{"compound": "low-density amorphous structure of InGaZnO4 at 5.24 grams per cubic centimetre", "system": "O atom (bonded to 1 In, 1 Ga and 1 Zn; 3.84 Å from the defect) at interstitial H (charge -1; as H on metal; nearest metals In at 1.8 Å, Zn at 2.0 Å, Zn at 2.4 Å, Zn at 2.5 Å and In at 3.2 Å)", "method": "r2SCAN", "remark": "not checked against measurements; a learned potential made the glass; usually not the lowest form at this charge; without the cell's charged background, about 0.2 eV higher per unit of positive charge; with the core hole its sign may differ", "O 1s binding energy shift in the initial-state approximation, relative to the O mean in the pristine film [eV]": -0.24, "change in the atom's initial-state O 1s binding energy on introducing the defect [eV]": -0.21}